Simulation summary

formula; space group; case; functional; remark; ΔE_sub [eV]
HfTaNbC3; I4mm; W-on-Nb substitution, sublattice concentration 1/5; MS2; doubtful: it includes the strain energy of another functional's geometry; 1.61
SiSn; Pmma; Sb substituting for Sn, 1 in 16; GGA-PBE; -; 0.41
cubic BaSnO3; Pm-3m; Y-on-Ba substitution, sublattice concentration 1/7; SevenNet-0 (machine-learned potential); -; -0.49
NaCl-type SnP; -; Bi-on-Sn substitution, sublattice concentration 1/16; r²SCAN; doubtful; 0.33
ordered W0.5Mo0.5SSe; P-6m2; Re-on-Mo substitution, sublattice concentration 1/4; LAK; doubtful: it includes the strain energy of another functional's geometry; 1.82
ordered Si0.5Ge0.5; R-3m; Sb-on-Ge substitution, sublattice concentration 1/14; GGA-PBEsol; doubtful; 0.87
Ga6N5P; P3m1; C-on-N substitution (site 2 of 5), sublattice concentration 1/15; MACE-MPA-0 (machine-learned potential); -; 2.24
Li3As; P6/mmm; Hg-on-Li substitution (2-fold site), sublattice concentration 1/24; GGA-PBEsol; doubtful: it includes the strain energy of another functional's geometry; 1.07
Be4PdZn; F-43m; Al-on-Zn substitution, sublattice concentration 1/4; SevenNet-0 (machine-learned potential); -; -0.13
Sn3S2Se4; P3m1; Sb substituting for Sn (site 3 of 3), 1 in 12; GGA-PBE; doubtful: it includes the strain energy of another functional's geometry; 0.64
TaNbN2; P-6m2; S substituting for N, 1 in 24; GGA-PBE; doubtful: it includes the strain energy of another functional's geometry; 3.25
Ru2Co3Si5; P4/mmm; Ga-on-Co substitution (14-fold site), sublattice concentration 1/12; GGA-PBEsol; -; 2.99
ordered Mg0.25Zn0.75O; R-3m; F-on-O substitution (next to 6 Zn), sublattice concentration 1/16; r²SCAN; doubtful: it includes the strain energy of another functional's geometry; 0.92
CoNi3Si4; Pm; Mn-on-Co substitution, (100) biaxial strain ε∥ = +2% (ordered-cell indexing), 1 of 4 sublattice sites; SevenNet-0 (machine-learned potential); -; 0.55
ordered In0.25Ga0.75Se0.75S0.25; P3m1; I-on-Se substitution (site 1 of 3), sublattice concentration 1/12; PBE+D3(BJ); doubtful; 1.05
cubic PdSe2; -; Bi-on-Se substitution, sublattice concentration 1/16; rVV10; -; -0.14
Al5P3As2; I-4m2; Zn substituting for Al (next to 4 As), 1 in 25; r²SCAN; -; 1.64
Tl3VSe4; I-43m; P-on-Se substitution, sublattice concentration 1/16; GGA-PBEsol; -; 2.20
GeSb2STe3; R3m; Ga-on-Ge substitution, sublattice concentration 1/4; DFT-LDA; doubtful: it includes the strain energy of another functional's geometry; -0.14
CoNiSi4; R-3m; Mn-on-Co substitution, sublattice concentration 1/4; GGA-PBE; -; 1.06
ordered Ge0.5Si2.5N4; Pm; C-on-N substitution (site 7 of 8), sublattice concentration 1/16; SevenNet-0 (machine-learned potential); -; 3.26
Ta2NbC3; C2/m; Ti-on-Nb substitution, sublattice concentration 1/5; PW91; doubtful: it includes the strain energy of another functional's geometry; -0.96
Ta2NbSi6; C222; Hf-on-Nb substitution, sublattice concentration 1/4; GGA-PBEsol; doubtful: it includes the strain energy of another functional's geometry; 0.13
Sr2GaTaO6; I4/m; Cl substituting for O (6-fold site), 1 in 24; GGA-PBE; -; 5.32